Relaxed structures from a DFT study of the reaction O-GeF3* + H2O → O-GeF2(OH)* + HF (co-reactant's ligand exchange; following O-H* + GeF4 → O-GeF3* + HF; the grafted Ge is bonded to one O of the surface) on α-cristobalite SiO2(101) with 4.9 single silanols per nm²

They can include metastable forms, forms that only their symmetry keeps from distorting, and reference structures, such as a clean host or a free molecule. Many lattices were held, and may come from another functional. Learned potentials proposed many of the starting structures, and made any amorphous part.

A slab (3 F, 1 Ge, 15 H, 64 O and 32 Si atoms), relaxed in r2SCAN+rVV10 with the first 40 atoms held:
115
Lattice="12.8567 0 0 -2.0524 12.6918 0 0 0 22.5" pbc="T T F"
H 7.08 2.814 6
H 3.353 5.987 6
H -0.375 9.16 6
H 8.755 12.333 6
H 1.73 0.184 6.474
H 10.859 3.357 6.474
H 7.132 6.53 6.474
H 3.405 9.703 6.474
O 5.86 1.102 7.332
O 2.133 4.275 7.332
O 11.262 7.448 7.332
O 7.535 10.621 7.332
Si 6.589 2.542 7.355
Si 2.862 5.715 7.355
Si -0.866 8.888 7.355
Si 8.264 12.061 7.355
Si 2.254 0.295 7.843
O 9.267 0.518 7.774
Si 11.383 3.467 7.843
O 5.539 3.691 7.774
Si 7.656 6.64 7.843
O 1.812 6.864 7.774
Si 3.929 9.813 7.843
O 10.941 10.037 7.774
O 0 2.816 7.898
O 9.129 5.989 7.898
O 5.402 9.162 7.898
O 1.675 12.335 7.898
Si 5.232 0.017 8.345
O 2.383 1.84 8.29
Si 1.505 3.19 8.345
O 11.512 5.013 8.29
Si 10.634 6.363 8.345
O 7.785 8.186 8.29
Si 6.907 9.536 8.345
O 4.058 11.358 8.29
O 7.806 2.577 8.414
O 4.078 5.75 8.414
O 0.351 8.923 8.414
O 9.481 12.096 8.414
Si 9.109 1.722 8.849
O 10.41 2.678 8.865
Si 5.378 4.892 8.853
O 6.68 5.849 8.864
Si 1.649 8.064 8.853
O 2.952 9.022 8.867
Si 10.778 11.237 8.851
O -0.772 12.189 8.867
O 5.24 0.638 9.838
O 1.537 3.839 9.819
O 10.673 7.02 9.815
O 6.909 10.172 9.831
O 5.199 4.301 10.346
O 1.449 7.479 10.346
O 10.552 10.66 10.342
O 8.943 1.152 10.353
O 0.133 2.141 11.234
O 9.199 5.361 11.202
Si 4.593 0.427 11.299
Si 0.878 3.58 11.263
Si 9.995 6.771 11.251
O 5.459 8.547 11.299
Si 6.272 9.945 11.294
O 1.751 11.706 11.321
O 3.594 1.646 11.641
O -0.169 4.764 11.594
O 8.98 7.977 11.585
O 5.281 11.177 11.646
Si 9.45 1.397 11.873
Si 5.692 4.536 11.873
Si 1.937 7.665 11.88
Si 11.067 10.843 11.866
O -0.322 10.191 12.03
O 10.909 0.767 12.134
O 7.163 3.917 12.12
O 3.41 7.049 12.096
O 9.569 2.964 12.233
O 5.815 6.106 12.212
O 2.048 9.23 12.273
O -1.64 12.403 12.257
O 5.776 0.456 12.409
Si 12.466 1.107 12.377
O 2.038 3.632 12.388
Si 8.705 4.323 12.351
O 11.152 6.769 12.382
Si 4.943 7.456 12.391
O 7.451 9.963 12.398
Si 1.202 10.6 12.368
Si -0.393 5.892 12.739
Si 5.076 12.335 12.746
O 8.383 0.648 12.834
Si 3.363 2.789 12.775
O 4.647 3.77 12.842
O 0.888 6.877 12.829
Si 8.758 9.08 12.755
O 10.036 10.07 12.845
O -0.149 1.786 13.838
O 8.929 5.021 13.808
O 1.394 11.28 13.836
O 5.084 8.049 13.89
H 0.758 1.743 14.176
O 2.993 2.131 14.21
H 9.834 4.974 14.153
O -0.76 5.178 14.156
H 5.977 8.197 14.228
O 8.428 8.34 14.163
O 4.903 11.627 14.21
H -0.357 4.322 14.343
H 8.715 7.424 14.265
H 3.63 1.544 14.639
H 1.35 10.703 14.606
F 5.05 0.607 15.547
Ge 3.984 11.897 15.621
F 2.971 10.584 16.019
F 5.004 12.115 16.959

A slab (3 F, 1 Ge, 15 H, 64 O and 32 Si atoms), relaxed in r2SCAN+rVV10 with the first 40 atoms held:
115
Lattice="12.8567 0 0 -2.0524 12.6918 0 0 0 22.5" pbc="T T F"
H 7.08 2.814 6
H 3.353 5.987 6
H -0.375 9.16 6
H 8.755 12.333 6
H 1.73 0.184 6.474
H 10.859 3.357 6.474
H 7.132 6.53 6.474
H 3.405 9.703 6.474
O 5.86 1.102 7.332
O 2.133 4.275 7.332
O 11.262 7.448 7.332
O 7.535 10.621 7.332
Si 6.589 2.542 7.355
Si 2.862 5.715 7.355
Si -0.866 8.888 7.355
Si 8.264 12.061 7.355
Si 2.254 0.295 7.843
O 9.267 0.518 7.774
Si 11.383 3.467 7.843
O 5.539 3.691 7.774
Si 7.656 6.64 7.843
O 1.812 6.864 7.774
Si 3.929 9.813 7.843
O 10.941 10.037 7.774
O 0 2.816 7.898
O 9.129 5.989 7.898
O 5.402 9.162 7.898
O 1.675 12.335 7.898
Si 5.232 0.017 8.345
O 2.383 1.84 8.29
Si 1.505 3.19 8.345
O 11.512 5.013 8.29
Si 10.634 6.363 8.345
O 7.785 8.186 8.29
Si 6.907 9.536 8.345
O 4.058 11.358 8.29
O 7.806 2.577 8.414
O 4.078 5.75 8.414
O 0.351 8.923 8.414
O 9.481 12.096 8.414
Si 9.103 1.72 8.849
Si 10.776 11.239 8.85
O 10.409 2.672 8.866
Si 5.381 4.894 8.851
O 6.682 5.85 8.865
Si 1.65 8.066 8.856
O 2.953 9.021 8.866
O -0.772 12.188 8.869
O 5.254 0.632 9.839
O 1.541 3.802 9.838
O 10.675 7.01 9.82
O 6.936 10.182 9.82
O 8.878 1.147 10.339
O 10.543 10.665 10.343
O 5.204 4.326 10.353
O 1.456 7.507 10.362
O 9.255 5.301 11.211
O 5.479 8.501 11.207
Si 4.615 0.388 11.299
O 0.081 2.131 11.254
Si 0.887 3.536 11.287
Si 10.015 6.731 11.26
Si 6.266 9.918 11.259
O 1.748 11.67 11.263
O 3.608 1.603 11.641
O -0.125 4.751 11.619
O 8.976 7.917 11.604
O 5.246 11.116 11.61
Si 9.393 1.33 11.862
Si 5.703 4.543 11.88
Si 1.934 7.688 11.901
Si 11.027 10.837 11.875
O 10.859 0.678 12.022
O 7.175 3.929 12.119
O 3.416 7.095 12.122
O -0.354 10.201 12.054
O 9.547 2.891 12.259
O 5.806 6.107 12.268
O 2.024 9.252 12.32
Si 1.172 10.616 12.342
O -1.684 12.389 12.304
O 5.77 0.375 12.427
Si 12.384 1.08 12.362
O 2.042 3.534 12.42
Si 8.728 4.278 12.361
O 11.177 6.751 12.386
Si 4.961 7.48 12.362
O 7.428 9.912 12.383
O 8.352 0.57 12.829
Si 3.404 2.741 12.78
O 4.659 3.76 12.832
Si -0.368 5.878 12.757
O 0.903 6.877 12.846
Si 8.734 9.038 12.751
O 10.008 10.035 12.84
Si 5.059 12.224 12.786
O 12.546 1.791 13.815
O 8.957 4.981 13.815
O 5.161 8.195 13.813
O 1.357 11.34 13.79
O 3.186 2.058 14.238
H 9.861 4.929 14.163
O -0.732 5.16 14.172
H 6.063 8.188 14.167
O 8.381 8.313 14.164
O 4.905 11.515 14.229
H -0.337 4.296 14.344
H 8.718 7.419 14.302
H 4.842 10.553 14.25
H 0.201 1.304 14.473
H 3.942 1.98 14.828
Ge 0.748 11.77 15.319
F -0.778 12.544 15.263
F 3.891 0.102 16.127
F 0.521 10.405 16.304

A slab (3 F, 1 Ge, 15 H, 64 O and 32 Si atoms), relaxed in r2SCAN+rVV10 with the first 40 atoms held:
115
Lattice="12.8567 0 0 -2.0524 12.6918 0 0 0 22.5" pbc="T T F"
H 7.08 2.814 6
H 3.353 5.987 6
H -0.375 9.16 6
H 8.755 12.333 6
H 1.73 0.184 6.474
H 10.859 3.357 6.474
H 7.132 6.53 6.474
H 3.405 9.703 6.474
O 5.86 1.102 7.332
O 2.133 4.275 7.332
O 11.262 7.448 7.332
O 7.535 10.621 7.332
Si 6.589 2.542 7.355
Si 2.862 5.715 7.355
Si -0.866 8.888 7.355
Si 8.264 12.061 7.355
Si 2.254 0.295 7.843
O 9.267 0.518 7.774
Si 11.383 3.467 7.843
O 5.539 3.691 7.774
Si 7.656 6.64 7.843
O 1.812 6.864 7.774
Si 3.929 9.813 7.843
O 10.941 10.037 7.774
O 0 2.816 7.898
O 9.129 5.989 7.898
O 5.402 9.162 7.898
O 1.675 12.335 7.898
Si 5.232 0.017 8.345
O 2.383 1.84 8.29
Si 1.505 3.19 8.345
O 11.512 5.013 8.29
Si 10.634 6.363 8.345
O 7.785 8.186 8.29
Si 6.907 9.536 8.345
O 4.058 11.358 8.29
O 7.806 2.577 8.414
O 4.078 5.75 8.414
O 0.351 8.923 8.414
O 9.481 12.096 8.414
Si 9.108 1.721 8.849
O 10.409 2.677 8.865
Si 5.379 4.892 8.852
O 6.68 5.849 8.865
Si 1.65 8.065 8.856
O 2.953 9.022 8.866
Si 10.777 11.238 8.85
O -0.772 12.19 8.867
O 5.255 0.643 9.833
O 1.533 3.824 9.828
O 10.668 7.017 9.816
O 6.908 10.172 9.83
O 8.932 1.145 10.349
O 5.199 4.296 10.343
O 10.543 10.675 10.345
O 1.456 7.493 10.354
O 0.116 2.125 11.241
O 9.214 5.342 11.208
Si 4.594 0.403 11.282
Si 0.873 3.559 11.272
Si 9.998 6.76 11.255
O 5.478 8.527 11.296
Si 6.273 9.935 11.293
O 1.756 11.679 11.274
O 3.581 1.614 11.622
O -0.158 4.752 11.616
O 8.977 7.96 11.597
O 5.27 11.156 11.645
Si 9.435 1.373 11.872
Si 5.697 4.521 11.869
Si 1.946 7.676 11.891
Si 11.065 10.838 11.867
O -0.32 10.197 12.01
O 10.894 0.731 12.12
O 7.169 3.904 12.113
O 3.417 7.054 12.103
O 9.568 2.938 12.238
O 5.811 6.087 12.223
O 2.059 9.239 12.292
O -1.639 12.396 12.291
O 5.76 0.433 12.409
Si 12.442 1.092 12.38
O 2.031 3.578 12.404
Si 8.712 4.304 12.353
O 11.161 6.767 12.379
Si 4.954 7.448 12.397
O 7.457 9.963 12.391
Si 1.204 10.6 12.359
Si -0.385 5.895 12.748
O 8.366 0.626 12.831
Si 3.374 2.754 12.761
O 4.653 3.737 12.831
O 0.897 6.875 12.831
Si 8.756 9.074 12.757
O 10.041 10.056 12.843
Si 5.059 12.309 12.753
O -0.208 1.78 13.844
O 8.932 4.996 13.812
O 5.107 8.044 13.892
O 1.401 11.209 13.857
H 0.92 12.012 14.081
H 0.686 1.749 14.21
O 3.049 2.059 14.197
H 9.836 4.956 14.159
O -0.761 5.195 14.17
H 6.001 8.19 14.227
O 8.409 8.35 14.169
O 4.88 11.598 14.207
H 8.729 7.45 14.304
H -0.346 4.351 14.379
H 3.776 1.696 14.72
F 4.889 0.403 15.544
Ge 3.973 11.803 15.641
F 3.179 10.4 16.145
F 5.013 12.259 16.906

A slab (3 F, 1 Ge, 15 H, 64 O and 32 Si atoms), relaxed in r2SCAN+rVV10 with the first 40 atoms held:
115
Lattice="12.8567 0 0 -2.0524 12.6918 0 0 0 22.5" pbc="T T F"
H 7.08 2.814 6
H 3.353 5.987 6
H -0.375 9.16 6
H 8.755 12.333 6
H 1.73 0.184 6.474
H 10.859 3.357 6.474
H 7.132 6.53 6.474
H 3.405 9.703 6.474
O 5.86 1.102 7.332
O 2.133 4.275 7.332
O 11.262 7.448 7.332
O 7.535 10.621 7.332
Si 6.589 2.542 7.355
Si 2.862 5.715 7.355
Si -0.866 8.888 7.355
Si 8.264 12.061 7.355
Si 2.254 0.294 7.843
O 9.266 0.518 7.774
Si 11.383 3.467 7.843
O 5.539 3.691 7.774
Si 7.656 6.64 7.843
O 1.812 6.864 7.774
Si 3.929 9.813 7.843
O 10.942 10.037 7.774
O 0 2.816 7.898
O 9.129 5.989 7.898
O 5.402 9.162 7.898
O 1.675 12.335 7.898
Si 5.232 0.017 8.345
O 2.383 1.84 8.29
Si 1.505 3.19 8.345
O 11.512 5.013 8.29
Si 10.634 6.363 8.345
O 7.785 8.186 8.29
Si 6.907 9.536 8.345
O 4.058 11.358 8.29
O 7.806 2.577 8.414
O 4.078 5.75 8.414
O 0.351 8.923 8.414
O 9.48 12.096 8.414
Si 9.11 1.722 8.85
O 10.41 2.678 8.866
Si 5.378 4.892 8.853
O 6.68 5.849 8.865
Si 1.649 8.064 8.853
O 2.952 9.022 8.867
Si 10.777 11.237 8.851
O -0.773 12.19 8.868
O 5.239 0.64 9.837
O 1.533 3.841 9.819
O 10.67 7.02 9.815
O 6.91 10.175 9.829
O 5.2 4.301 10.346
O 1.452 7.481 10.347
O 10.553 10.658 10.342
O 8.944 1.15 10.352
O 0.127 2.149 11.241
O 9.197 5.364 11.207
Si 4.589 0.432 11.297
Si 0.874 3.587 11.264
Si 9.993 6.775 11.253
O 5.463 8.549 11.298
Si 6.271 9.948 11.292
O 1.746 11.712 11.32
O 3.591 1.652 11.638
O -0.169 4.775 11.597
O 8.978 7.982 11.588
O 5.277 11.178 11.641
Si 9.45 1.396 11.873
Si 5.692 4.537 11.874
Si 1.94 7.672 11.88
Si 11.068 10.845 11.865
O -0.322 10.193 12.035
O 10.909 0.767 12.139
O 7.163 3.917 12.122
O 3.411 7.055 12.101
O 9.568 2.964 12.229
O 5.815 6.107 12.211
O -1.638 12.406 12.249
O 2.051 9.237 12.27
O 5.775 0.461 12.405
Si 12.466 1.108 12.38
O 2.036 3.64 12.386
Si 8.705 4.323 12.354
O 11.151 6.777 12.383
Si 4.947 7.459 12.392
O 7.451 9.973 12.395
Si 1.203 10.605 12.369
Si -0.392 5.904 12.741
Si 5.074 12.338 12.74
O 8.382 0.649 12.832
Si 3.359 2.794 12.772
O 4.645 3.773 12.842
O 0.889 6.887 12.831
Si 8.755 9.087 12.755
O 10.036 10.075 12.846
O -0.145 1.776 13.844
O 8.931 5.014 13.813
O 1.399 11.285 13.836
O 5.094 8.052 13.89
H 0.765 1.739 14.176
O 2.986 2.136 14.207
H 9.837 4.969 14.156
O -0.761 5.196 14.161
H 5.989 8.201 14.222
O 8.414 8.354 14.164
O 4.898 11.628 14.204
H 8.716 7.445 14.281
H -0.331 4.36 14.374
H 3.625 1.551 14.636
H 1.362 10.709 14.607
F 5.055 0.646 15.514
Ge 3.984 11.933 15.611
F 2.965 10.635 16.041
F 5.008 12.175 16.941

A slab (3 F, 1 Ge, 17 H, 65 O and 32 Si atoms), relaxed in r2SCAN+rVV10 with the first 40 atoms held:
118
Lattice="12.8567 0 0 -2.0524 12.6918 0 0 0 25" pbc="T T F"
H 7.08 2.814 6
H 3.353 5.987 6
H -0.375 9.16 6
H 8.755 12.333 6
H 1.73 0.184 6.474
H 10.859 3.357 6.474
H 7.132 6.53 6.474
H 3.405 9.703 6.474
O 5.86 1.102 7.332
O 2.133 4.275 7.332
O 11.262 7.448 7.332
O 7.535 10.621 7.332
Si 6.589 2.542 7.355
Si 2.862 5.715 7.355
Si -0.866 8.888 7.355
Si 8.264 12.061 7.355
Si 2.254 0.294 7.843
O 9.266 0.518 7.774
Si 11.383 3.467 7.843
O 5.539 3.691 7.774
Si 7.656 6.64 7.843
O 1.812 6.864 7.774
Si 3.929 9.813 7.843
O 10.942 10.037 7.774
O 0 2.816 7.898
O 9.129 5.989 7.898
O 5.402 9.162 7.898
O 1.675 12.335 7.898
Si 5.232 0.017 8.345
O 2.383 1.84 8.29
Si 1.505 3.19 8.345
O 11.512 5.013 8.29
Si 10.634 6.363 8.345
O 7.785 8.186 8.29
Si 6.907 9.536 8.345
O 4.058 11.358 8.29
O 7.806 2.577 8.414
O 4.078 5.75 8.414
O 0.351 8.923 8.414
O 9.48 12.096 8.414
Si 9.11 1.724 8.848
Si 1.642 8.062 8.847
O 10.41 2.679 8.864
Si 5.378 4.893 8.86
O 6.68 5.85 8.865
O 2.955 9.009 8.87
Si 10.78 11.239 8.85
O -0.772 12.191 8.865
O 5.278 0.615 9.848
O 1.546 3.839 9.818
O 10.671 7.024 9.814
O 6.924 10.116 9.856
O 8.943 1.161 10.349
O 1.354 7.47 10.319
O 10.563 10.675 10.346
O 5.199 4.343 10.371
O 0.149 2.113 11.206
O 9.197 5.349 11.184
Si 10.008 6.748 11.25
Si 4.632 0.351 11.305
Si 0.895 3.549 11.26
Si 6.291 9.906 11.322
O 1.791 11.632 11.274
O 5.475 8.512 11.387
O 3.62 1.566 11.637
O -0.16 4.721 11.608
O 8.992 7.952 11.612
O 5.322 11.154 11.647
Si 1.891 7.618 11.833
Si 9.454 1.403 11.867
Si 5.671 4.527 11.914
O 3.36 6.953 11.904
Si -1.75 10.856 11.862
O -0.291 10.198 12.014
O 10.913 0.767 12.109
O 7.159 3.94 12.136
O 9.569 2.97 12.241
O 2.066 9.167 12.252
O -1.623 12.41 12.279
Si 12.467 1.107 12.367
O 2.063 3.577 12.377
Si 8.705 4.329 12.351
O 5.75 6.086 12.351
O 11.162 6.733 12.379
Si 4.825 7.41 12.386
O 7.463 9.912 12.448
Si 1.245 10.56 12.369
O 5.781 0.355 12.453
O 8.384 0.661 12.818
Si 3.371 2.705 12.763
O 4.647 3.695 12.85
Si -0.392 5.847 12.75
O 0.889 6.832 12.831
Si 8.818 9.077 12.757
O 10.07 10.081 12.832
Si 5.118 12.295 12.78
O -0.171 1.827 13.812
O 8.939 5.059 13.794
O 1.44 11.207 13.838
O 4.654 8.013 13.889
H 0.72 1.758 14.187
O 2.99 2.009 14.183
H 9.837 4.986 14.155
O -0.768 5.13 14.161
H 8.729 7.392 14.25
O 8.605 8.351 14.211
O 5.039 11.597 14.247
H -0.419 4.243 14.318
H 3.417 1.175 14.408
H 5.394 8.417 14.409
H 1.93 10.641 14.464
H 3.469 8.801 14.626
F 7.812 11.69 14.951
H 7.287 8.99 15.104
F 2.9 9.338 15.183
Ge 6.271 11.047 15.335
O 6.392 9.308 15.38
F 5.855 11.619 16.881

A slab (3 F, 1 Ge, 17 H, 65 O and 32 Si atoms), relaxed in r2SCAN+rVV10 with the first 40 atoms held:
118
Lattice="12.8567 0 0 -2.0524 12.6918 0 0 0 25" pbc="T T F"
H 7.08 2.814 6
H 3.353 5.987 6
H -0.375 9.16 6
H 8.755 12.333 6
H 1.73 0.184 6.474
H 10.859 3.357 6.474
H 7.132 6.53 6.474
H 3.405 9.703 6.474
O 5.86 1.102 7.332
O 2.133 4.275 7.332
O 11.262 7.448 7.332
O 7.535 10.621 7.332
Si 6.589 2.542 7.355
Si 2.862 5.715 7.355
Si -0.866 8.888 7.355
Si 8.264 12.061 7.355
Si 2.254 0.294 7.843
O 9.266 0.518 7.774
Si 11.383 3.467 7.843
O 5.539 3.691 7.774
Si 7.656 6.64 7.843
O 1.812 6.864 7.774
Si 3.929 9.813 7.843
O 10.942 10.037 7.774
O 0 2.816 7.898
O 9.129 5.989 7.898
O 5.402 9.162 7.898
O 1.675 12.335 7.898
Si 5.232 0.017 8.345
O 2.383 1.84 8.29
Si 1.505 3.19 8.345
O 11.512 5.013 8.29
Si 10.634 6.363 8.345
O 7.785 8.186 8.29
Si 6.907 9.536 8.345
O 4.058 11.358 8.29
O 7.806 2.577 8.414
O 4.078 5.75 8.414
O 0.351 8.923 8.414
O 9.48 12.096 8.414
Si 1.642 8.065 8.843
Si 9.109 1.722 8.851
O 10.409 2.678 8.864
Si 5.378 4.89 8.854
O 6.677 5.854 8.867
O 2.957 9.008 8.872
Si 10.785 11.239 8.852
O -0.771 12.196 8.866
O 5.253 0.638 9.831
O 1.564 3.851 9.812
O 10.665 7.024 9.818
O 6.893 10.121 9.858
O 5.21 4.298 10.348
O 1.341 7.49 10.321
O 8.947 1.149 10.351
O 10.618 10.666 10.354
O 0.203 2.099 11.187
O 9.234 5.34 11.208
Si 4.672 0.374 11.311
Si 0.927 3.543 11.256
Si 10.036 6.743 11.271
O 1.922 11.604 11.348
O 5.498 8.53 11.449
Si 6.308 9.931 11.351
O -0.142 4.697 11.612
O 3.6 1.533 11.662
O 9.025 7.936 11.676
O 5.332 11.155 11.733
O 3.4 6.919 11.809
Si 1.929 7.591 11.816
Si 9.498 1.375 11.86
Si 5.718 4.473 11.878
Si -1.678 10.852 11.866
O -0.206 10.218 12.041
O 10.968 0.741 12.052
O 7.203 3.886 12.095
O 9.627 2.945 12.222
Si 12.511 1.095 12.343
Si 8.743 4.289 12.348
O 5.808 6.043 12.274
Si 4.862 7.339 12.338
O 2.137 9.123 12.3
O -1.562 12.407 12.278
O 5.879 0.504 12.374
O 2.095 3.582 12.373
O 11.215 6.731 12.378
O 7.527 9.955 12.42
Si 1.335 10.532 12.42
O 8.473 0.631 12.85
Si 3.394 2.702 12.768
O 4.691 3.668 12.83
Si -0.353 5.828 12.753
O 0.949 6.792 12.825
Si 8.856 9.109 12.774
O 10.145 10.069 12.834
Si 5.135 12.352 12.82
O -0.151 1.822 13.789
O 8.947 4.984 13.809
O 4.764 7.76 13.917
O 1.499 11.124 13.918
H 0.728 1.736 14.186
O 3.013 2.058 14.212
H 9.835 4.9 14.187
O -0.72 5.123 14.171
H 4.086 8.399 14.215
H -0.384 4.23 14.319
O 8.58 8.461 14.257
O 4.82 11.777 14.279
H 8.831 7.538 14.39
H 3.525 1.306 14.528
H 2.219 10.775 14.464
H 5.779 8.385 14.924
H 7.226 9.046 15.186
F 3.913 9.736 15.351
O 6.283 9.048 15.494
Ge 5.418 10.75 15.566
F 7.054 11.377 15.57
F 4.978 11.219 17.147

A slab (3 F, 1 Ge, 17 H, 65 O and 32 Si atoms), relaxed in r2SCAN+rVV10 with the first 40 atoms held:
118
Lattice="12.8567 0 0 -2.0524 12.6918 0 0 0 25" pbc="T T F"
H 7.08 2.814 6
H 3.353 5.987 6
H -0.375 9.16 6
H 8.755 12.333 6
H 1.73 0.184 6.474
H 10.859 3.357 6.474
H 7.132 6.53 6.474
H 3.405 9.703 6.474
O 5.86 1.102 7.332
O 2.133 4.275 7.332
O 11.262 7.448 7.332
O 7.535 10.621 7.332
Si 6.589 2.542 7.355
Si 2.862 5.715 7.355
Si -0.866 8.888 7.355
Si 8.264 12.061 7.355
Si 2.254 0.294 7.843
O 9.266 0.518 7.774
Si 11.383 3.467 7.843
O 5.539 3.691 7.774
Si 7.656 6.64 7.843
O 1.812 6.864 7.774
Si 3.929 9.813 7.843
O 10.942 10.037 7.774
O 0 2.816 7.898
O 9.129 5.989 7.898
O 5.402 9.162 7.898
O 1.675 12.335 7.898
Si 5.232 0.017 8.345
O 2.383 1.84 8.29
Si 1.505 3.19 8.345
O 11.512 5.013 8.29
Si 10.634 6.363 8.345
O 7.785 8.186 8.29
Si 6.907 9.536 8.345
O 4.058 11.358 8.29
O 7.806 2.577 8.414
O 4.078 5.75 8.414
O 0.351 8.923 8.414
O 9.48 12.096 8.414
Si 10.773 11.238 8.849
Si 9.11 1.722 8.85
O 10.411 2.677 8.864
Si 5.38 4.895 8.856
O 6.681 5.85 8.864
Si 1.649 8.064 8.851
O 2.952 9.021 8.87
O -0.77 12.183 8.87
O 1.552 3.822 9.83
O 10.677 7.026 9.812
O 6.923 10.16 9.83
O 5.248 0.604 9.851
O 1.441 7.472 10.341
O 10.499 10.677 10.337
O 8.94 1.158 10.351
O 5.2 4.342 10.365
O 0.182 2.088 11.232
O 9.224 5.338 11.182
Si 10.007 6.753 11.248
Si 4.63 0.41 11.326
Si 0.909 3.535 11.278
O 5.457 8.559 11.318
Si 6.28 9.955 11.293
O 1.754 11.705 11.402
O 3.637 1.642 11.641
O -0.149 4.708 11.621
O 8.981 7.945 11.597
O 5.307 11.202 11.609
Si 9.461 1.389 11.869
Si 5.706 4.562 11.892
Si 1.926 7.64 11.874
O -0.341 10.146 11.91
Si 11.046 10.813 11.851
O 10.926 0.749 12.089
O 7.177 3.941 12.11
O 3.406 7.039 12.083
O 9.585 2.956 12.238
Si 8.725 4.318 12.348
O 5.814 6.129 12.279
O 2.036 9.203 12.285
O -1.629 12.36 12.297
O 5.802 0.435 12.44
Si 12.476 1.072 12.372
O 2.058 3.571 12.419
O 11.173 6.742 12.368
Si 4.925 7.473 12.401
O 7.46 9.952 12.395
Si 1.151 10.548 12.353
Si -0.387 5.853 12.746
O 8.413 0.642 12.834
Si 3.413 2.768 12.79
O 0.897 6.837 12.828
Si 8.752 9.052 12.761
O 10.044 10.028 12.845
Si 5.117 12.313 12.773
O 4.666 3.782 12.856
O -0.181 1.771 13.831
O 8.946 5.038 13.792
O 4.997 8.115 13.904
O 1.207 10.977 13.928
H 0.696 1.7 14.23
O 3.107 2.059 14.222
H 9.836 4.963 14.169
O -0.762 5.158 14.168
O 8.398 8.318 14.165
O 4.958 11.531 14.173
H 1.145 11.893 14.221
H 8.691 7.406 14.28
H 5.887 8.256 14.258
H -0.39 4.287 14.351
H 3.827 1.722 14.771
H 2.414 10.32 14.934
H 3.786 9.545 15.01
O 3.219 10.174 15.497
F 2.497 12.594 15.62
Ge 4.153 11.999 15.66
F 6.827 0.929 15.766
F 4.795 11.391 17.12

A slab (3 F, 1 Ge, 17 H, 65 O and 32 Si atoms), relaxed in r2SCAN+rVV10 with the first 40 atoms held:
118
Lattice="12.8567 0 0 -2.0524 12.6918 0 0 0 25" pbc="T T F"
H 7.08 2.814 6
H 3.353 5.987 6
H -0.375 9.16 6
H 8.755 12.333 6
H 1.73 0.184 6.474
H 10.859 3.357 6.474
H 7.132 6.53 6.474
H 3.405 9.703 6.474
O 5.86 1.102 7.332
O 2.133 4.275 7.332
O 11.262 7.448 7.332
O 7.535 10.621 7.332
Si 6.589 2.542 7.355
Si 2.862 5.715 7.355
Si -0.866 8.888 7.355
Si 8.264 12.061 7.355
Si 2.254 0.294 7.843
O 9.266 0.518 7.774
Si 11.383 3.467 7.843
O 5.539 3.691 7.774
Si 7.656 6.64 7.843
O 1.812 6.864 7.774
Si 3.929 9.813 7.843
O 10.942 10.037 7.774
O 0 2.816 7.898
O 9.129 5.989 7.898
O 5.402 9.162 7.898
O 1.675 12.335 7.898
Si 5.232 0.017 8.345
O 2.383 1.84 8.29
Si 1.505 3.19 8.345
O 11.512 5.013 8.29
Si 10.634 6.363 8.345
O 7.785 8.186 8.29
Si 6.907 9.536 8.345
O 4.058 11.358 8.29
O 7.806 2.577 8.414
O 4.078 5.75 8.414
O 0.351 8.923 8.414
O 9.48 12.096 8.414
Si 5.379 4.892 8.848
Si 10.773 11.237 8.849
Si 9.108 1.72 8.855
O 10.409 2.677 8.864
O 6.679 5.851 8.866
Si 1.654 8.067 8.858
O 2.955 9.023 8.865
O -0.774 12.185 8.869
O 5.243 0.654 9.828
O 1.533 3.818 9.832
O 10.674 7.015 9.817
O 6.911 10.178 9.825
O 5.193 4.297 10.337
O 10.498 10.655 10.33
O 8.935 1.157 10.36
O 1.501 7.512 10.374
O 9.194 5.346 11.196
Si 9.985 6.758 11.245
O 1.715 11.701 11.232
Si 4.568 0.421 11.274
O 0.093 2.14 11.253
Si 0.871 3.562 11.279
O 5.427 8.578 11.29
Si 6.249 9.978 11.277
O 3.573 1.645 11.612
O -0.152 4.775 11.601
O 8.958 7.961 11.567
O 5.266 11.208 11.609
Si 11.027 10.827 11.848
Si 9.411 1.386 11.894
Si 5.671 4.531 11.865
Si 1.923 7.727 11.926
O -0.36 10.175 11.955
O 7.145 3.935 12.129
O 10.871 0.759 12.162
O 5.782 6.113 12.186
O -1.684 12.384 12.249
O 9.539 2.956 12.258
O 3.399 7.145 12.251
O 2.01 9.29 12.334
Si 1.137 10.655 12.33
O 5.731 0.438 12.397
Si 12.433 1.093 12.389
O 2.016 3.59 12.421
Si 8.69 4.323 12.356
O 11.135 6.762 12.384
Si 4.963 7.482 12.389
O 7.429 9.967 12.382
Si -0.398 5.901 12.741
Si 8.725 9.069 12.726
O 8.333 0.645 12.844
Si 3.361 2.756 12.78
O 4.62 3.777 12.827
O 0.864 6.911 12.838
O 10.016 10.035 12.841
Si 5.026 12.323 12.763
O 1.222 11.451 13.73
O 8.917 5.046 13.803
O -0.163 1.753 13.854
O 5.324 8.065 13.889
H 6.285 8.082 14.074
O 8.321 8.3 14.113
H 0.74 1.679 14.196
O 3.065 2.078 14.218
H 9.816 4.978 14.159
O -0.755 5.187 14.161
O 4.856 11.532 14.166
H -0.348 4.333 14.347
H 8.695 7.419 14.251
H 3.72 1.472 14.599
H 1.307 11.019 14.589
H 4.819 9.174 15.045
F 5.209 0.468 15.391
Ge 3.938 11.606 15.643
O 4.664 9.699 15.877
F 2.424 10.799 16.003
H 4.092 9.17 16.446
F 4.767 11.99 17.086
